First-principles data

r2SCAN meta-GGA run on LaCo2H6 (Cmmm) finished: largest atomic moment = 1.41 μB, magnetisation = 0.00 T, lead of parallel spins over the best other order = -99 meV per magnetic atom
r2SCAN meta-GGA run on TiFeGe (P-62m, no. 189) finished: largest atomic moment = 2.29 μB, magnetisation = 0.00 T, size of the spin polarisation at Fermi level = 0.00 %, lead of parallel spins over the best other order = -79 meV per magnetic atom